When an N atom (bonded to 3 Si at 1.74 to 1.80 Å; 1.5 Å from the defect's centre; 4.6 Å into the amorphous Si2N2O from the interface) at an N vacancy (charge +1; 4.6 Å into the amorphous Si2N2O from the interface) in a stack of Si₂N₂O/Si(001) interface is calculated with DFT-HSE06 (remark: one small model of the interface), the ground-state N partial charge from intrinsic atomic orbitals is -1.09 e. We ran DFT-HSE06 on an N atom (bonded to 3 Ga at 1.92 to 1.93 Å; 2.2 Å from the defect's centre; 6.1 Å into the GaN from the interface at the N face (000-1) of GaN) at a Ga vacancy (charge 0; spin moment 3 μB; 6.1 Å into the GaN from the interface at the Ga face (0001) of GaN) in a stack of Al₂O₃/GaN(0001) (remark: one small model of the interface; the glass has partly ordered) and found that its ground-state N partial charge from intrinsic atomic orbitals is -0.61 e. We ran DFT-HSE06 on an N atom (bonded to 4 Ga at 1.87 to 1.98 Å; 2.0 Å from the defect's centre; 1.6 Å into the GaN from the interface at the Ga face (0001) of GaN) at a Ga dangling bond (backed by three N) (charge 0; spin moment 1 μB; 0.7 Å into the GaN from the interface at the Ga face (0001) of GaN) in a stack of SiO2 on the polar faces of GaN (remark: one small model of the interface) and found that its ground-state N partial charge from intrinsic atomic orbitals is -0.88 e. We ran DFT-HSE06 on an N atom (bonded to 4 Ga at 1.91 to 1.97 Å; 2.4 Å from the defect's centre; 0.9 Å into the Al0.25Ga0.75N from the interface at the Ga face (0001) of GaN) at interstitial H (charge -1; 2.3 Å into the Al0.25Ga0.75N from the interface at the Ga face (0001) of GaN) in a stack of Al₀.₂₅Ga₀.₇₅N/GaN(0001) with the Al₀.₂₅Ga₀.₇₅N coherently strained to the substrate (remark: one small model of the interface; the alloy is an ordered stand-in) and found that its ground-state N partial charge from intrinsic atomic orbitals is -0.87 e.